When P on Al's site in α-Al2O3 (space group R-3c) (charge -3, spin 1/2, about C1 symmetry, nucleus: O with 3 Al at 1.78 to 1.92 Å and 1 P at 1.94 Å, 1.94 Å from the atom with the most spin) is calculated with DD-PBE0 on HSE06 geometries (remark: this charge is never the stable one), the isotropic hyperfine interaction with the oxygen-17 nucleus is -27.3 MHz, the anisotropic ¹⁷O hyperfine coupling constant b (A∥ = a + 2b) is -8.57 MHz, the e²qQ/h for ¹⁷O is -1.69 MHz and the Voronoi spin population of the atom is 0.056 electrons.
We ran PBEsol on HSE06 geometries on Fe on Hf's site in monoclinic HfO2 (space group P21/c) (charge 0, spin 2, about C1 symmetry, nucleus: O with 1 Fe at 2.02 Å and 2 Hf at 2.06 to 2.12 Å, 2.02 Å from the atom with the most spin) (remark: the ground state is unsure) and found that its isotropic hyperfine interaction with the oxygen-17 nucleus is -18.2 MHz, its anisotropic ¹⁷O hyperfine coupling constant b (A∥ = a + 2b) is -3.36 MHz, its e²qQ/h for ¹⁷O is -2.34 MHz and its Voronoi spin population of the atom is 0.198 electrons.
We ran HSE06 on the As-F pair (As_Si–F_i) in α-quartz silica (space group P3221) (charge +1, spin 1/2, about C1 symmetry, nucleus: O with 2 Si at 1.60 to 1.62 Å, 4.06 Å from the atom with the most spin) and found that its isotropic hyperfine interaction with the oxygen-17 nucleus is -3.25 MHz, its anisotropic ¹⁷O hyperfine coupling constant b (A∥ = a + 2b) is -3.56 MHz, its e²qQ/h for ¹⁷O is -5.24 MHz, its η is 0.22, its Voronoi spin population of the atom is 0.018 electrons and its site-projected net spin of s character (PAW sphere) is 0.001 electrons.